DFT results

Calculations on the neutral Va_Ca defect in Ca₂TiO₄ (No. 70) (28-atom cell) with DFT-PBEsol yield a total spin magnetic moment of the cell of 2 μB and a largest local spin magnetic moment μ_spin of 0.264 μB.